Rh(acac)(CO)(ads) → Rh(acac)(ads) + CO(ads) on Rh(100), acac: acetylacetonate; rev-vdW-DF2 (remark: this method puts whole depositions too far uphill); reaction energy (each species adsorbed separately) 0.16 eV
Si32C16O48H32 model of organosilicate glass (SiCOH) in which one bridge in four is CH2, reaction Si-O + H2S → Si-SH + H-O of one molecule with one Si-O bond, single site chosen for a low-energy product: bond length 1.62 Å, Si under attack with 4 O neighbors, departing O with 2 Si neighbors and a bond angle of 131°; r2SCAN+rVV10 (remark: this method missed its lab check on reaction energies; the glass is a bond-switching model); reaction energy (from the free gas and the empty glass, negative if favourable) 0.33 eV
the reaction HI* → H* + I* on Si-terminated NbSi2(10-12) precovered with 9.8 Si per nm², 1.53 nm² cell; optB88-vdW//rev-vdW-DF2 (remark: not checked against measurements; an adsorbed state may be short-lived); reaction energy (each species adsorbed separately) -1.63 eV
the reaction Al(CH3)(Cp)* → Al(Cp)* + CH3* on Al-terminated D023-ZrAl3(110); rev-vdW-DF2 (remark: this method puts whole depositions too far uphill); reaction energy (each species adsorbed separately) -0.07 eV
reaction Ti(CH3CH(CH3)O)* + H* → Ti* + CH3CH(CH3)OH* on Si/Ti-terminated C54-TiSi2(131) (axes a < b < c); optB88-vdW//rev-vdW-DF2 (remark: this method puts whole depositions too far uphill); reaction energy (each species adsorbed separately) 1.36 eV
hydroxylated TiO2 (anatase) (001), 4.7 terminal OH/nm^2, reaction O-Ti(NMe2)3* + OH → O-Ti(NMe2)2(OH)* + NMe2 (ligand's substitution by a radical; following O-H* + Ti(NMe2)4 → O-Ti(NMe2)3* + HNMe2; the grafted Ti is bonded to one O of the surface), 1.28 nm² surface cell; rev-vdW-DF2//r2SCAN+rVV10 (remark: not checked against measurements; the starting surface has a lower form); reaction energy (from the separated reactants to the separated products) -1.68 eV
surface reaction CH2CHCH2(ads) + O(ads) → CH2CHCH(ads) + OH(ads) on Ir(100); RPBE//rev-vdW-DF2 (remark: not checked against measurements); reaction energy (each species adsorbed separately) -0.28 eV
InF3(01-12), ligand transfer F* + SiCl4 → Cl* + SiFCl3, which hands Cl to a top In atom (originally bonded to 6 F; already with 2 Cl in place of as many F), 1.17 nm² cell; r2SCAN+rVV10 (remark: not checked against measurements; a state may be metastable); reaction energy (from the separated reactants to the separated products, in the surface's lowest form found) -0.44 eV
reaction SiBr* → Br* + Si* on Si-terminated Mo5Si3(110); rev-vdW-DF2 (remark: not checked against measurements); reaction energy (each species adsorbed separately) -0.26 eV
the reaction CH2OH* → CHOH* + H* on Hf/N-terminated HfN(100); optB88-vdW//rev-vdW-DF2 (remark: not checked against measurements); reaction energy (each species adsorbed separately) 0.99 eV
α-cristobalite SiO2(101) with 4.9 single silanols per nm², etch step (*O)SiF3 + HCl(g) + NH3(g) → *OH + NH3(g) + SiClF3(g) (HCl breaking the last Si-O back bond, with NH3 as the proton's relay; once the site has reacted with 2 HF), 1.63 nm² cell; rev-vdW-DF2//r2SCAN+rVV10 (remark: not checked against measurements); reaction energy (from the separated reactants to the separated products) 0.49 eV; reaction energy (from the separated reactants to the separated products, at the best site found) 0.30 eV; reaction energy (from the separated reactants to the adsorbed products, before desorption) -0.59 eV
Al(CH3)Cl* fragmentation step giving AlCl* + CH3* on a RuAl(110) slab with an Al/Ru mixed termination; rev-vdW-DF2 (remark: this method puts whole depositions too far uphill); reaction energy (each species adsorbed separately) -0.10 eV